Computed values

Calculations on a Pt1 Si1 Zr1(110) slab (#216) (slab thickness = 4.3 Å) with LDA (remark: doubtful) yield a work function of 3.8 eV.
With r2SCAN, we obtain for the (11-20) surface of HfVN2 (P-6m2) (5.9 Å film) a work function of 3.8 eV.
With PBE, we obtain for a Fe1 Ni2(001) slab (#139) (slab thickness = 21.2 Å) a work function of 4.5 eV.
Calculations on a Pt3 W1(100) slab (#139) (slab thickness = 7.8 Å) with PBEsol yield a work function of 5.5 eV.
With PBE, we obtain for a Mo1 N3 W2(11-20) slab (#187) (slab thickness = 4.3 Å) a work function of 4.0 eV.
Calculations on Bi substituting for Te (3-fold site) in a sheet of Sb2SeTe2 (1 in 14) with PBE (remark: doubtful) yield a work function of 4.6 eV.
Calculations on a La1 O1(110) slab (#225) (slab thickness = 7.2 Å) with PBEsol yield a work function of 2.6 eV.
As measured, NiSi (Pnma) has a work function of 4.82 eV. Calculations on the (001) surface of MnP-type NiSi (Pnma) (10.9 Å film) with LDA yield a work function of 4.6 eV.
With PBE, we obtain for an Au2 Ir1 Pt1(11-20) slab (#187) (slab thickness = 8.3 Å) a work function of 5.1 eV.
Calculations on a Ba1 Ge3(10-11) slab (#194) (slab thickness = 11.5 Å) with r2SCAN+D3(BJ) yield a work function of 3.6 eV.
In experiments on C (graphene), the work function is 4.5 eV (monolayer, undoped). With LDA, we obtain for an ultrathin sheet of rhombohedral graphite (C) (2-layer) (remark: doubtful) a work function of 4.5 eV.
Calculations on an Au5 Cu1 Sn6(10-10) slab (#164) (slab thickness = 3.7 Å) with vdW-DF-C09 yield a work function of 4.3 eV.